{"formula": "initially bare Ge(100), with buckled dimers (p(2×2)), then modified (added O: 0.8 per nm²)", "case": "recoil ejection of O from the surface, kick along the outward normal to the O atom, which has 2 O-Ge bonds to the surface and is outermost, 1.28 nm² cell at 0 K", "xc": "HSE06 on r2SCAN geometries", "remark": "the same calculation in r2SCAN missed its lab check on differences between elements' cohesive energies", "ΔE for removal of neutral O to infinity (all atoms frozen) [eV]": 5.88}
{"formula": "amorphous HfO2 with 6.7 OH per nm², then modified (added HCl: 3.3 per nm²)", "case": "recoil ejection of HfCl(OH2) from the surface, kick along the outward normal to the group fragment of 1 Hf, 1 Cl, 1 O and 2 H as a whole, which has 5 Hf-O bonds to the surface and whose Hf lies 2.37 Å below the highest atom, 1.19 nm² cell at 0 K", "xc": "HSE06 on r2SCAN geometries", "remark": "not checked against measurements; a learned potential made the glass", "frozen-atom removal energy (to take neutral fragment of 1 Hf, 1 Cl, 1 O and 2 H far away with every atom frozen) [eV]": 20.22}
{"formula": "fluorinated wurtzite ZnO(0001), with 5.6 bridging F per nm²", "case": "recoil ejection of F from the surface, kick along the outward normal to the F atom, which has 3 F-Zn bonds to the surface and lies 0.01 Å below the highest atom, 1.08 nm² cell at 0 K", "xc": "HSE06 on r2SCAN geometries", "remark": "not checked against measurements; not converged with the k-mesh", "ΔE for removal of neutral F to infinity (all atoms frozen) [eV]": 5.34}
{"formula": "initially bare amorphous InGaZnO4, then modified (O replaced by 2 Cl: 0.9 per nm²)", "case": "recoil ejection of ZnCl from the surface, kick along the outward normal to the group ZnCl as a whole with ligands that it shared with its neighbours, which has 2 Zn-O, 1 Zn-Cl and 1 Cl-Zn bonds to the surface and whose Zn lies 1.37 Å below the highest atom, 1.16 nm² cell at 0 K", "xc": "r2SCAN+rVV10 on r2SCAN geometries", "remark": "not checked against measurements; a learned potential made the glass", "frozen-fragment dissociation energy for loss of neutral ZnCl [eV]": 6.96}